Simulation summary

Crystal & Space group & observed & Functional & Remark & Estimated Vickers hardness (empirical correlation) [GPa] & Speed of sound (longitudinal, polycrystalline) [km/s] & Transverse sound velocity vt of the polycrystalline aggregate [km/s] & Debye characteristic temperature from elastic data [K] \\
\hline
Ge & - & microindentation hardness = 7.644 GPa, longitudinal speed of sound = 5.41 km/s, transverse speed of sound = 3.2 km/s (cubic), Debye temperature = 374 K & PBE & - & 6.655 & 4.839 & 2.953 & 337.2 \\
In4PN3 & P-43m, cubic & - & PBE & doubtful & 5.357 & 4.925 & 2.430 & 307.7 \\